Simulation summary

formula & space group & functional & remark & magnetic moment [μB per atom] \\
\hline
rhombohedral IrAsSe & R-3 & r²SCAN+rVV10 & - & 0.00 \\
monoclinic TlV$_{3}$O$_{8}$ & P2/c & r²SCAN+rVV10 & - & 0.00 \\
monoclinic Sc$_{2}$Zr$_{2}$N$_{3}$ & C2/m & r²SCAN & - & 0.00 \\
monoclinic GaSnF$_{7}$ & P2$_{1}$ & r²SCAN+rVV10 & - & 0.00 \\
monoclinic Cs$_{6}$Ag$_{3}$Ta$_{2}$SbTe$_{12}$ & C2/c & r²SCAN+rVV10 & - & 0.00 \\
rhombohedral La$_{7}$BiO$_{12}$ & R-3 & r²SCAN+rVV10 & - & 0.00 \\
Mg2HfZr4TiN8 & I4/mmm & r²SCAN & - & 0.03 \\
tetragonal Mn$_{2}$Ni$_{5}$Al & P4/mmm & r²SCAN & - & 1.29 \\
orthorhombic Mg$_{3}$V$_{2}$O$_{8}$ & Cmce & r²SCAN+rVV10 & - & 0.00 \\
orthorhombic K$_{2}$B$_{4}$C$_{5}$N$_{3}$ & Amm2 & r²SCAN+rVV10 & - & 0.00 \\
cubic Pb$_{3}$Ru$_{3}$O$_{11}$ & Pn-3 & r²SCAN & the magnetic order is undecided & 0.03 \\
LiLa3Mg2Ag3As6 & Cm & r²SCAN & - & 0.00 \\